Calculated properties

body-centered cubic Mo(321) slab / r²SCAN / E_surf: 3.2 J/m^2 [observed: Mo (Im-3m): mean surface energy 1.96 J/m² (solid-vapor, at the melting point)]
orthorhombic Li2Si(100) slab (Pnma) / r²SCAN / E_surf: 0.3 J/m^2
tetragonal As4Mg(112) slab (P4_12_12) / r²SCAN / E_surf: 0.7 J/m^2
ZnSiAs2 (P-4m2), (001) surface / r2SCAN+rVV10 (remark: may be polar) / E_surf: 1.8 J/m^2
hexagonal HfP2Ta(11-28) slab (P6_3/mmc) / r²SCAN / E_surf: 1.0 J/m^2
tetragonal Au2PaSn(102) slab (I4/mmm) / r²SCAN / E_surf: 1.1 J/m^2
CoGa4N5 (P3m1), (0001) surface / r²SCAN / E_surf: 2.1 J/m^2
cubic CoU(321) slab (I2_13), spin-unpolarized / r²SCAN / E_surf: 2.2 J/m^2
orthorhombic RuSiW(112) slab (Pnma) / r²SCAN / E_surf: 2.3 J/m^2
CdTeSe (P213), (201) surface / r²SCAN / E_surf: 0.3 J/m^2
tetragonal Cd2CuInS4(110) slab (I-4) / r2SCAN+rVV10 (remark: perhaps lowered by a distortion) / E_surf: 1.0 J/m^2
orthorhombic Rh5Si3(010) slab (Pbam) / GGA-PBEsol / E_surf: 2.3 J/m^2